Computed values

a-In–Ga–Zn–O with cation ratio In:Ga:Zn = 1:4:1, Ga atom (bonded to 4 O; 3.42 Å from the defect) at an O vacancy (charge 0; the missing O was bonded to 3 Ga; nearest metals Ga at 1.4 Å, Ga at 1.6 Å, Ga at 2.1 Å, Ga at 2.8 Å and Ga at 3.4 Å); HSE06 on r2SCAN geometries (remark: such values missed their lab check; a learned potential made the glass); NQCC C_Q for Ga-71: -14.4 MHz
a-InGaZnO4 (cooling rate 270 K/ps), In atom (neighbours O at 2.02, 2.09, 2.11, 2.17 and 2.22 Å; nearest metal Zn at 3.04 Å; 4.54 Å from the defect) at interstitial H (charge 0; as H on metal; nearest metals Zn at 1.7 Å, Zn at 1.9 Å, In at 2.7 Å, Ga at 2.9 Å and Ga at 3.1 Å); HSE06 on r2SCAN geometries (remark: a learned potential made the glass; the structure isn't a minimum in HSE06; this form is never the stable one in HSE06); local s spin magnetization inside the PAW sphere: -0.001 electrons; l = 1 projected spin population in the atom's PAW augmentation sphere: 0.000 electrons; on-site d spin population (PAW sphere): 0.001 electrons
pristine (100) surface of TiN, reaction MoOF4 → MoOF3* + F* at a full inhibitor layer of acetic acid (bound by AcOH → C2H3O2* + ½ H2; 5.6 per nm²), less one molecule per cell,, supercell area 1.78 nm², p_gas = 10 Pa; transition-state theory on rev-vdW-DF2//r2SCAN+rVV10 (remark: not checked against measurements; with estimated vibrations); Arrhenius E_a of the reaction from the adsorbed state at 400 °C: 0.74 eV; log10(k/s⁻¹) from the adsorbed state at 400 °C: 7.7; log10 of the reverse rate constant in s⁻¹ at 400 °C: 12.4; log10 of the forward rate per site in s⁻¹ at 400 °C, ignoring the reverse reaction: 4.2
Ru segregated to the Σ3 (112)[1-10] coherent twin STGB in body-centred cubic Mo, 1.37 at/nm² of solute; GGA-PBEsol (remark: the same calculation in r2SCAN missed its lab check); energy change on moving the solute from its most stable bulk Mo site to the most stable segregation site (negative if bound): -0.42 eV
substitutional B on one Si site 2.5 Å below the Si-terminated (112) surface of tetragonal WSi2; rev-vdW-DF2 (remark: this method missed its lab check on pure metals); E_form(B_Si) with respect to BH3(g) − 3/2 H2(g) and solid Si: -0.10 eV; ΔE_seg (this site minus the equivalent site at 4.4 Å depth): -0.68 eV
monoclinic HfZrO4 (space group Pc, #7), point defect La_Hf, polar orthorhombic phase, Hf and Zr in alternate (001) planes, charge +1, spin 1, about C1 symmetry, nucleus: Zr with 7 O at 2.03 to 2.28 Å, 7.62 Å from the atom with the most spin; HSE06 (remark: a lower, rearranged state exists; the defect's images may have set the spin's place); quadrupolar coupling constant of ⁹¹Zr: 23.9 MHz; η: 0.54; net unpaired spin inside the atomic Voronoi polyhedron: 0.008 electrons; integrated s spin density inside the atomic PAW sphere: 0.002 electrons; local p-channel spin population (PAW-sphere projection): 0.003 electrons; integrated d spin density inside the atomic PAW sphere: 0.002 electrons
H⁻ + HCOF dissociation channel of isolated CH2FO⁻, parent molecule: fluoromethoxy radical; ωB97M-V//ωB97X-D3(BJ) (remark: not checked against measurements); energy of dissociation at 0 K: 2.13 eV
B-Ta2O5 (space group C2/c, #15), point defect Cr_i; r²SCAN (remark: a lower state may be missing); unpaired electron count at charge +6: 0.0; unpaired electron count at charge +5: 1; unpaired electron count at charge +4: 2; unpaired electron count at charge +3: 3; unpaired electron count at charge +2: 2; unpaired electron count at charge +1: 1
cubic Nb (space group Im-3m, #229), interstitial hydrogen diffusion, quantum tunnelling not included; r2SCAN+rVV10 + harmonic transition-state theory on rescaled r2SCAN geometries and vibrations (remark: the same calculation in r2SCAN missed its lab check on activation energies; rough, as the barrier is comparable to kT); log₁₀[D(100 °C)/(m² s⁻¹)]: -8.6; log₁₀[D(400 °C)/(m² s⁻¹)]: -7.7; log₁₀[D(800 °C)/(m² s⁻¹)]: -7.3; diffusion E_a (local Arrhenius slope, 400 °C): 0.15 eV; log10 D_0 (D_0 in m²/s, T = 400 °C): -6.7
bare Cu(111) surface, reaction Ru(EtCp)2 → C14H17Ru* + H* (by C-H scission; Ru(EtCp)2 = bis(ethylcyclopentadienyl)ruthenium) at a full inhibitor layer of ethanol (bound by EtOH → C2H5O* + ½ H2; 4.7 per nm²), less one molecule per cell,, supercell area 1.48 nm², p_gas = 10 Pa; transition-state theory on rev-vdW-DF2//r2SCAN+rVV10 (remark: not checked against measurements; an unconfirmed saddle; assumes that the H is carried off; the inhibitors move aside, over an unknown barrier; with estimated vibrations); base-10 logarithm of the per-site net rate in s⁻¹ at 150 °C, assuming no competing reactions: -10.3; base-10 logarithm of the per-site net rate in s⁻¹ at 250 °C, assuming no competing reactions: -8.5; base-10 logarithm of the per-site net rate in s⁻¹ at 350 °C, assuming no competing reactions: -7.2
AlMe3 adsorbed on α-cristobalite SiO2(101) with 4.9 single silanols per nm², adsorbed without dissociation, 0.61/nm²; ωB97M-V//r2SCAN+rVV10 (remark: the same calculation in r2SCAN+rVV10 missed its lab check; counts from the monomer, though the vapour can be largely dimers); adsorption energy (negative if bound): -1.11 eV
*CH3C(O)2CHC(CH)O → *CH3C(O)2CC(CH)O + *H over Ru(10-15); RPBE//rev-vdW-DF2 (remark: not checked against measurements); reaction energy with each species adsorbed separately: -0.14 eV
Ru(CH3NC(CH3)NCH2)(Me-amd) adsorbed on Al-terminated RuAl(100), Me-amd: N,N'-dimethylacetamidinate; optB88-vdW//rev-vdW-DF2 (remark: the same calculation in rev-vdW-DF2 missed its lab check); formation energy relative to Ru(s), CH4(g), NH3(g) and H2(g): 6.29 eV
bare W(110), bis(ethylbenzene)molybdenum adsorbed on a full inhibitor layer of 3-hexyne (bound by hexyne → C6H9* + ½ H2; 3.4 per nm²), less one molecule per cell,, 1.48 nm² cell; transition-state theory on r2SCAN+rVV10 (remark: not checked against measurements; a structure isn't fully relaxed; with estimated vibrations); activation energy for molecular desorption from the Arrhenius equation at 250 °C: 0.95 eV; base-10 logarithm of the Arrhenius A factor for non-dissociative desorption in s⁻¹ at 250 °C: 18.4; log10(k_des/s⁻¹) for molecular desorption at 150 °C: 7.1; log10(k_des/s⁻¹) for molecular desorption at 250 °C: 9.3; log10(k_des/s⁻¹) for molecular desorption at 350 °C: 10.8
dangling bond of Si3≡Si• type near the Si(001)/Al2O3 interface, 0.5 Å into the Si from interface 2, the lower (001) face of Si against Al2O3, total charge 0, reaction: Si• + H2 → Si-H + H; r2SCAN + transition-state theory with a kT/h prefactor (remark: one path at one site in one model; the released atom ends up bonded, not free; the same calculation in HSE06 missed its lab check); log10 of the ZPE-corrected forward rate constant in s⁻¹ at 125 °C: 2.4; log10 of the ZPE-corrected forward rate constant in s⁻¹ at 400 °C: 6.9; log10 k_r (s⁻¹, ZPE-corrected, T = 125 °C): 3.2; log10 k_r (s⁻¹, ZPE-corrected, T = 400 °C): 7.4
diamond cubic Si (space group Fd-3m), Bi on Si's site next to C on Si's site, charge -1, Cs but nearly C3v symmetry, local vibrational mode: the 2nd highest of 2; r²SCAN; harmonic wavenumber: 737 cm⁻¹; harmonic vibrational frequency (64-site supercell, single k-point): 701 cm⁻¹; ω_harm (¹²C → ¹³C at the defect's C): 714 cm⁻¹; ω_harm (²⁸Si → ³⁰Si at one Si 1.90 Å from defect C): 735 cm⁻¹